Calculated properties

When the Mg$_\text{Hf}$-N$_\text{O}$ complex in polar orthorhombic HfO$_2$ in Pca2$_1$ (charge +2, spin 1/2, on the O site with 3 Hf at a mean 2.10 Å, about C1 symmetry, nucleus: Mg with 6 O at 1.93 to 2.36 Å and 1 N at 2.29 Å, part of the defect, 2.29 Å from the atom with the most spin) is calculated with PBEsol on HSE06 geometries (remark: the electron may be partly the host's own; the isotropic part lacks core polarization), the ²⁵Mg Fermi contact term a$_{iso}$ is 1.00 MHz and the anisotropic ²⁵Mg hyperfine coupling constant b (A∥ = a + 2b) is 0.20 MHz. When the point defect Na$_\text{i}$ in V$_2$AlC in P6$_3$/mmc is calculated with DFT (r2SCAN) (remark: not checked against measurements), the dissolution energy of Na, referenced to bulk Na is 6.41 eV. We ran DFT (r2SCAN) on an O atom (bonded to 1 In, 1 Ga and 1 Zn; 4.00 Å from the defect) at interstitial H (charge -1; as H on metal; nearest metals In at 1.8 Å, Zn at 2.0 Å, Ga at 2.7 Å, In at 2.8 Å and Zn at 2.9 Å) in amorphous In-Ga-Zn oxide (In:Ga:Zn = 3:1:2) (remark: not checked against measurements; a learned potential made the glass; usually not the lowest form at this charge; includes a lasting rearrangement of the glass; without the cell's charged background, about 0.2 eV higher per unit of positive charge; with the core hole its sign may differ) and found that its O 1s binding energy shift without final-state effects, relative to the O average in the defect-free film is 0.06 eV and its O 1s binding energy shift without final-state effects, relative to the same atom in the absence of the defect is -0.15 eV. When interstitial C near the interface of SiO2 on 4H-SiC(11-20) (2.5 Å into the amorphous SiO2 from interface 2, bonded to 2 O + 1 Si at charge +2, bonded to 2 O + 1 Si at charge -2) is calculated with hybrid DFT (HSE06) (remark: one site in one model; one charge is only metastable; includes a wider rearrangement of the stack; its rebonding leaves an atom further out short of a bond; the defect moves or rebonds away from this site; not converged with the cell's size; this method missed its lab check), the mass-weighted displacement ΔQ between charge states +2 and +1 is 1.7 amu^½ Å. When an O atom (bonded to 1 In, 1 Ga and 1 Zn; 3.09 Å from the defect) at an O vacancy holding one H (charge -1; as H on metal; the missing O was bonded to 2 In, 1 Ga and 1 Zn; nearest metals Zn at 1.9 Å, In at 2.3 Å, In at 2.3 Å, Ga at 2.5 Å and In at 3.4 Å) in amorphous In-Ga-Zn-O (In:Ga:Zn = 1:2:1) is calculated with LAK on r2SCAN geometries (remark: such values missed their lab check; a learned potential made the glass; it may ionize in a larger cell; metals trap two of the electrons, and in HSE06 such forms are almost never as stable as charge +1), the ¹⁷O C_Q is 2.56 MHz. When the point defect Co$_\text{Al}$ in rhombohedral LaAlO$_3$ (total spin moment of 2 μB in the 0 charge state and 3 μB in the -1 charge state, with a metastable structure in the 0 charge state) is calculated with DD-r2SCAN (remark: a lower electronic state was found; such values missed their lab check), the spectral width of the emission at T = 0 K (e⁻ capture, initial q = 0) is 0.65 eV and the emission bandwidth at 0 K for hole capture by a center of charge -1 is 0.59 eV. When an oxygen vacancy close to the interface between amorphous SiO$_2$ and ($\bar{2}$01) β-Ga$_2$O$_3$ (β-Ga$_2$O$_3$ side of interface 2, 3.8 Å deep, site bound to 3 Ga atoms) is calculated with hybrid DFT (HSE06) (remark: one site in one model), the net spin moment of the cell at charge +1 is 1 Bohr magnetons, the nearest Ga–Ga spacing across the vacancy for q = +1 is 2.83 Å and the highest Hirshfeld atomic spin density, on Ga, q = +1 is 0.30 Bohr magnetons. When Li on Ga's site next to Zn on Ga's site in wurtzite GaN in P63mc (charge -1, spin 1, about Cs symmetry, nucleus: Ga with 4 N at 1.92 to 1.96 Å, 4.78 Å from the atom with the most spin, mean of 2 alike) is calculated with r2SCAN on HSE06 geometries, the nuclear quadrupole coupling constant (NQCC) of gallium-69 is 9.88 MHz and the local spin population from Voronoi analysis is -0.006 electrons.